Simulation summary

Q: What does rev-vdW-DF2 give for V₃S₂Te₄ (P3m1, no. 156) (↑↓↑↓ spin stacking of (112̄0) planes)?
A: The average DOS within approximately ±0.4 eV of the Fermi level is 0.935 states/eV per atom, the largest local magnetic moment (spin contribution) is 0.304 μ_B and the ΔE with respect to the FM-initialized state is 20.42 meV per V atom.

Q: What does MS-PBEl give for Pt₃Au₈ (C2/m, no. 12)?
A: The average DOS within approximately ±0.4 eV of the Fermi level is 0.406 states/eV per atom.

Task: estimate the rSCAN result for Ga2AlN2As (P63mc).
Answer: average DOS within approximately ±0.4 eV of the Fermi level 0.150 states/eV per atom

Q: What does PBEsol+SOC give for RuFeCoGa (F4̄3m, no. 216)?
A: The average DOS within approximately ±0.4 eV of the Fermi level is 0.789 states/eV per atom, the largest local magnetic moment (spin contribution) is 2.740 μ_B and the largest single-atom μ_orb (magnitude) is 0.067 μ_B.